Calculated properties

W₃TaC₂N₂ [Pmm2, no. 25], +2% (001) biaxial strain, out-of-plane dimension fixed by GGA-PBEsol -> mean distance to the nearest neighbour 2.204 Å, shortest distance from N to its first shell of neighbours 2.196 Å, longest distance from N to its first shell of neighbours 2.246 Å
PtNiGe [I-4m2], -2.25% biaxial strain in the (001) plane, other dimensions held by GGA-PBE -> mean distance to the nearest neighbour 2.446 Å, shortest distance from Ge to its first shell of neighbours 2.446 Å, longest distance from Ge to its first shell of neighbours 2.446 Å
HfGe₂Si₃N₈ [Cm, no. 8], +2.4% uniaxial deformation along [001], cell otherwise fixed by GGA-PBEsol -> mean distance to the nearest neighbour 1.877 Å, shortest distance from Hf to its first shell of neighbours 2.070 Å, longest distance from Hf to its first shell of neighbours 2.141 Å
alpha-AgSbS₂ [C2/c, no. 15], +1.5% uniaxial deformation along [001], cell otherwise fixed by r²SCAN -> mean distance to the nearest neighbour 2.458 Å, shortest distance from Ag to its first shell of neighbours 2.394 Å, longest distance from Ag to its first shell of neighbours 2.643 Å
SnZnMg₃Pt₃ [Pmm2, no. 25], fixed Pt₃Cd₃ZnSn cell by LDA -> mean distance to the nearest neighbour 2.755 Å, mean distance from the Mg site to its 12 nearest neighbours 2.882 Å
VSiC₂ [P3m1, no. 156], fixed TaSiC₂ cell by GGA-PBE -> mean distance to the nearest neighbour 1.981 Å, mean distance from the V site to its 4 nearest neighbours 2.042 Å
GaIn₂As₂Sb [Imm2, no. 44], +1.5% (001) biaxial strain, out-of-plane dimension fixed by GGA-PBE -> mean distance to the nearest neighbour 2.672 Å, shortest distance from As to its first shell of neighbours 2.600 Å, longest distance from As to its first shell of neighbours 2.713 Å
ordered W₀.₅Mo₀.₅O₂, 2D sheet by GGA-PBEsol -> mean distance to the nearest neighbour 2.025 Å, height between the outermost atoms 2.451 Å, lattice constant a 2.808 Å, lattice constant b 4.863 Å, mean distance from the O site to its 3 nearest neighbours 2.032 Å
ReV₂WS₈ [P-6m2, no. 187], applied [1-100]–[0001] shear of +3% by PBE+D3(BJ) -> mean distance to the nearest neighbour 2.367 Å, shortest distance from W to its first shell of neighbours 2.404 Å, longest distance from W to its first shell of neighbours 2.407 Å
HfZrO4 [P-3m1], +6.75% shear strain between [1-100] and [11-20] by PBE+D3(BJ) -> mean distance to the nearest neighbour 2.075 Å, shortest distance from Zr to its first shell of neighbours 2.079 Å, longest distance from Zr to its first shell of neighbours 2.151 Å
CsCu2Cl3 [Cmcm], on the lattice of CsCu2Br3 by GGA-PBEsol -> mean distance to the nearest neighbour 2.505 Å, mean distance from the Cl site to its first shell of neighbours 2.367 Å
W₂Si₃C₅ [R3m, no. 160], +2% uniaxial deformation along [0001], cell otherwise fixed by GGA-PBEsol -> mean distance to the nearest neighbour 1.938 Å, shortest distance from C to its first shell of neighbours 1.891 Å, longest distance from C to its first shell of neighbours 2.130 Å
Hg2CrO4, sheet, on the lattice of Hg2MoO4 by GGA-PBE (remark: doubtful) -> mean distance to the nearest neighbour 1.804 Å, height between the outermost atoms 5.458 Å, mean distance from the Cr site to its 4 nearest neighbours 1.673 Å
ScLiCs₂Cl₆ [R-3m, no. 166], +3.6% (10-10) biaxial strain, out-of-plane dimension fixed by GGA-PBEsol -> mean distance to the nearest neighbour 2.724 Å, shortest distance from Sc to its first shell of neighbours 2.478 Å, longest distance from Sc to its first shell of neighbours 2.497 Å
Cr₃NbTa₄C₄ [Pm, no. 6], applied [001]–[010] shear of +5.4% by r²SCAN -> mean distance to the nearest neighbour 2.049 Å, shortest distance from Cr to its first shell of neighbours 1.977 Å, longest distance from Cr to its first shell of neighbours 2.071 Å
ordered Al₀.₅In₁.₅O₃ [R3, no. 146], fixed ScIn₃O₆ cell by LDA -> mean distance to the nearest neighbour 2.034 Å, mean distance from the Al site to its 6 nearest neighbours 1.988 Å
InGaN2 [Cm], +1.5% uniaxial strain along [010], other dimensions held by GGA-PBE -> mean distance to the nearest neighbour 2.027 Å, shortest distance from Ga to its first shell of neighbours 1.966 Å, longest distance from Ga to its first shell of neighbours 2.047 Å
Co₂CaO₄ [P-1, no. 2], fixed CaMn₂O₄ cell by GGA-PBE -> mean distance to the nearest neighbour 1.927 Å, mean distance from the Co site to its 4 nearest neighbours 1.867 Å
MgCd2ZnS4 [Cm], on the lattice of MgCd2ZnSe4 by r²SCAN -> mean distance to the nearest neighbour 2.524 Å, mean distance from the S site to its 4 nearest neighbours 2.587 Å
NiBrI, 2D sheet by GGA-PBEsol -> mean distance to the nearest neighbour 2.578 Å, height between the outermost atoms 2.857 Å, lattice constant a 3.749 Å, mean distance from the Br site to its 3 nearest neighbours 2.545 Å
AgZn [P4/mmm], +3% shear strain between [110] and [001] by GGA-PBEsol -> mean distance to the nearest neighbour 2.660 Å, shortest distance from Ag to its first shell of neighbours 2.660 Å, longest distance from Ag to its first shell of neighbours 2.737 Å
SnCoAu₂ [Fm-3m, no. 225], fixed Au₂PdSn cell by GGA-PBEsol -> mean distance to the nearest neighbour 2.832 Å, mean distance from the Co site to its 8 nearest neighbours 2.832 Å
HfSnGe2O8 [I-4], +1.6% uniaxial strain along [001], other dimensions held by GGA-PBEsol -> mean distance to the nearest neighbour 1.841 Å, shortest distance from Hf to its first shell of neighbours 2.095 Å, longest distance from Hf to its first shell of neighbours 2.285 Å
WNbTe₄ [P-6m2, no. 187], +2% (0001) biaxial strain, out-of-plane dimension fixed by rev-vdW-DF2 -> mean distance to the nearest neighbour 2.785 Å, shortest distance from W to its first shell of neighbours 2.763 Å, longest distance from W to its first shell of neighbours 2.763 Å
NbZrN₂ [P4/mmm, no. 123], +1% (001) biaxial strain, out-of-plane dimension fixed by GGA-PBEsol -> mean distance to the nearest neighbour 2.232 Å, shortest distance from Zr to its first shell of neighbours 2.232 Å, longest distance from Zr to its first shell of neighbours 2.254 Å
Cr₅Sr₅Si₆ [Cm, no. 8], fixed Sr₅Mo₅Si₆ cell by GGA-PBEsol (remark: doubtful) -> mean distance to the nearest neighbour 2.499 Å, mean distance from the Cr site to its first shell of neighbours 2.507 Å
Co₈MoNb₂Cu [P-4m2, no. 115], fixed TiNb₂MoCo₈ cell by GGA-PBE -> mean distance to the nearest neighbour 2.481 Å, mean distance from the Cu site to its 16 nearest neighbours 2.793 Å
VSe2, sheet, +1.6% biaxial strain in its plane by GGA-PBEsol (remark: not the ground state) -> mean distance to the nearest neighbour 2.468 Å, height between the outermost atoms 3.118 Å, shortest distance from V to its first shell of neighbours 2.468 Å, longest distance from V to its first shell of neighbours 2.468 Å
Sc2P2SeS3Te2, sheet by GGA-PBEsol -> mean distance to the nearest neighbour 2.375 Å, height between the outermost atoms 6.502 Å, lattice constant a 7.613 Å, lattice constant b 13.49 Å
Al6Se5S, sheet by GGA-PBEsol -> mean distance to the nearest neighbour 2.404 Å, height between the outermost atoms 4.975 Å, lattice constant a 6.392 Å, mean distance from the Al site to its 4 nearest neighbours 2.465 Å
TaNb₂TiO₈ [Pm, no. 6], +3.6% (010) biaxial strain, out-of-plane dimension fixed by GGA-PBE -> mean distance to the nearest neighbour 1.985 Å, shortest distance from O to its first shell of neighbours 1.898 Å, longest distance from O to its first shell of neighbours 2.586 Å
HfMoN2 [P-6m2], +1.5% shear strain between [11-20] and [1-100] by GGA-PBEsol -> mean distance to the nearest neighbour 2.079 Å, shortest distance from Hf to its first shell of neighbours 2.081 Å, longest distance from Hf to its first shell of neighbours 2.191 Å